Computed values

amorphous indium gallium zinc oxide with an atomic ratio of In:Ga:Zn = 3:1:2, O atom (neighbours Zn at 1.97 Å (which has 3 O), Zn at 1.99 Å (4 O), In at 2.18 Å (6 O), In at 2.26 Å (6 O); 3.05 Å from the defect) at an O vacancy (charge +1; the missing O was bonded to 3 In and 1 Zn; nearest metals Zn at 1.7 Å, In at 2.1 Å, In at 2.4 Å, In at 2.7 Å and In at 3.4 Å) | LAK on r2SCAN geometries (remark: not checked against measurements; a learned potential made the glass; it may ionize in a larger cell; this form is never the stable one in HSE06) | ¹⁷O isotropic hfcc: -59.5 MHz | ¹⁷O hyperfine tensor eigenvalue closest to zero: -50.5 MHz | intermediate-magnitude principal value of the ¹⁷O hyperfine tensor: -50.6 MHz | oxygen-17 principal hyperfine parameter A of largest magnitude: -77.5 MHz
OH-terminated amorphous SiO2 (4.1 OH nm⁻²), reaction O-H* + MoCl5 → O-MoCl4* + HCl at a full inhibitor layer of tris(dimethylamino)(methyl)silane (bound by SiMe(NMe2)3 + H* → SiC5H15N2* + C2H7N; 1.4 per nm²), less one molecule per cell,, cell footprint 1.45 nm², gas pressure set to 10 Pa | transition-state theory on optB88-vdW//r2SCAN+rVV10 (remark: not checked against measurements; one patch of a glass that a learned potential made; the slab has a lower form; with estimated vibrations) | Arrhenius activation energy of the surface reaction starting from the adsorbed state at 400 °C: 0.74 eV | log k (base 10, k in s⁻¹) for the surface reaction from the adsorbed state at 400 °C: 7.7 | log10(k_−1/s⁻¹) for the reverse step at 400 °C: 9.1 | k_B T² d ln k_des/dT for the gaseous product at 400 °C: 0.29 eV | decadic logarithm of the rate constant for release of the gaseous product from the surface in s⁻¹ at 400 °C: 12.1 | log10 γ (γ = reaction probability per collision) at 400 °C: -0.3